First-principles data

compound & space group & case & theory & result \\
\hline
vanadyl arsenate (VO(AsO4)) & P21/c & - & G₀W₀@r²SCAN & calculated band gap by G0W0 4.39 eV \\
aluminum tantalate (AlTaO4) & C2/m & - & DFT-r2SCAN & formation energy -3.2 eV/atom \\
Ba2MoN3 & Cmce & - & DFT-r2SCAN & formation energy -1.0 eV/atom \\
Mg16Te15 & I-43m & spin-restricted & r²SCAN+rVV10 & formation energy -0.9 eV/atom \\
CsCl-type LaIn & Pm-3m & (321) surface & DFT-r2SCAN & work function 3.1 eV \\
Y3In5S12 & P21/m & - & a fit to the RPA's screening (on r²SCAN's bands) & inverse range of the screening 1.27 Å⁻¹ \\
YZr5N4 & C2/m & - & r²SCANh & calculated band gap 0.0 eV \\
NaLiS & P4/nmm & (101) surface & r²SCAN+rVV10 & surface energy 0.6 J/m2 \\